HSE06 run on Ac2TeS2 (space group P-3m1) finished: theoretical direct band gap = 3.38 eV, theoretical Eg^SOC = 2.97 eV
PBEsol run on (7 1 -1) ZrPt5Al surface (space group C2/m) finished: surface formation energy = 1.95 J/m²
PBEsol run on Ca4Al6O13 (space group I-43m) finished: ρ = 2.60 g/cm^3, formation energy ΔEcp relative to the most competing phases = 62 meV/atom [measured: density 2.5 g/cm³ (sodalite type, single crystal, directly measured density)]
r2SCAN run on Ag24Si7BO32 (space group R3) (remark: the magnetic order is undecided) finished: largest local moment = 0.23 Bohr magnetons, spontaneous magnetization = 0.11 T, absolute DOS spin polarization at EF = 10 %, ferromagnetic stabilization energy relative to the lowest competing magnetic order = 3 meV per magnetic atom
r2SCAN run on TaMnFeSi (space group F-43m) finished: G = 155 GPa, tensile modulus = 390 GPa
r2SCAN run on (0 1 0) ErScNi surface (space group Pmc21), different surface termination, without spin polarization finished: surface formation energy = 1.23 J/m²
r2SCAN run on CsTh2Te3 (space group P4/mmm) finished: mean atomic volume = 33.3 Å3/atom
r2SCAN run on (1 0 0) pyrochlore TlTaO3 surface finished: surface formation energy = 1.12 J/m²
r2SCAN run on NaTlSnO4 (space group Pnma) finished: formation enthalpy = -1.46 eV/atom
r2SCAN run on NaY3Sc4Si3Te (space group P4/nmm) finished: ρ = 3.98 g/cm^3, formation energy ΔEcp relative to the most competing phases = 52 meV/atom, E_coh = 4.59 eV/atom, density of states at the Fermi level = 0.49 per eV per atom
r2SCAN+rVV10 run on Bi2V2WMoO14 (space group P-1) finished: formation enthalpy = -2.12 eV/atom
r2SCAN run on MgZn2N2 (space group P-3m1) finished: B0 = 144 GPa
r2SCAN run on (0001) Sc2Hf8Sn2N9 surface (space group R-3m) finished: surface formation energy = 0.39 J/m²
HSE06 run on LiAgMg3Ge2S8 (space group P-4) finished: theoretical direct band gap = 3.10 eV, theoretical Eg^SOC = 2.99 eV
r2SCAN run on Ba3SnO5 (space group P4/mmm) finished: formation enthalpy = -2.63 eV/atom
HSE06 run on HoPaO4 (space group I41/amd) (remark: 4f moments left out) finished: net magnetization = 0.00 Bohr magnetons per atom